Calculated properties

Q: What does DFT (r2SCAN) give for the orthorhombic nickel germanide(101) surface (no spin)?
A: The E_surf is 1.5 J/m^2.

Q: What does DFT (r2SCAN) give for Sr₂Ag₂O₃ (P1̄)?
A: The formation energy is -1.6 eV/atom.

Q: What does DFT (r2SCAN) give for Ti₂Zn₃Si (Pmm2)?
A: The calculated density is 6.02 g/cm^3, the E_compound − E_competing phases is 65 meV atom⁻¹, the E_coh is 3.44 eV/atom and the Fermi-level density of states is 0.57 per eV per atom.

Q: What does hybrid DFT (HSE06) give for Ba₂AgNbO₆ (Fm3̄m)?
A: The V/N is 14 Å³ per atom.

Q: What does r2SCAN+rVV10 give for La3NbS5 (Amm2)?
A: The magnetic moment per atom is 0.0 μB per atom.

Q: What does DFT (r2SCAN) give for WB2 (Pnma)?
A: The shear modulus of elasticity is 217.2 GPa and the elastic modulus is 521 GPa.

Q: What does DFT (r2SCAN) give for Y₂CoVN₄ (P2₁/c)?
A: The formation energy is -1.3 eV/atom.

Task: estimate the hybrid DFT (HSE06) result for RbRa₄B₃N₆ (Im3̄m).
Answer: calculated Eg 2.4 eV

Task: estimate the r2SCAN+rVV10 result for ScAs₃S₆ (P1̄).
Answer: calculated density 3.40 g/cm^3, E_compound − E_competing phases 48 meV atom⁻¹ and E_coh 3.82 eV/atom

Task: estimate the r2SCAN+rVV10 result for the Cu₂O(NO₃)F(110) surface (Fdd2).
Answer: E_surf 0.4 J/m^2

Q: What does DFT (r2SCAN) give for Mn2RhSi (I-4m2)?
A: The shear modulus of elasticity is 62 GPa and the elastic modulus is 164 GPa.

Q: What does hybrid DFT (HSE06) give for FrRbPa₂Te₆ (Fm3̄m)?
A: The calculated Eg is 0.8 eV.

Q: What does DFT (r2SCAN) give for CaB₄ (calcium tetraboride) (P4/mbm)?
A: The V/N is 10 Å³ per atom.

Task: estimate the DFT (r2SCAN) result for CaIrO₄ (C2/c).
Answer: maximum local moment m_max 0.89 μB, net magnetization 0.00 T and E(lowest non-FM order) − E(FM) -62 meV per magnetic atom

Q: What does DFT (r2SCAN) give for the CoAl₂(110) surface (Fm3̄m) (no spin)?
A: The workfunction is 4.5 eV.

Q: What does DFT (r2SCAN) give for Cu₂Be₂GeO₅ (R3̄m)?
A: The formation energy is -1.5 eV/atom.